amorphous InGaZnO4 of low density (4.75 g/cm³), O atom (bonded to 2 In and 1 Ga at 1.89 to 2.09 Å), defect-free, quenched sample 6 / r²SCAN (remark: such values missed their lab check; a learned potential made the glass) / electric quadrupole coupling constant C_Q of the O-17 nucleus: 4.02 MHz / η_Q: 0.65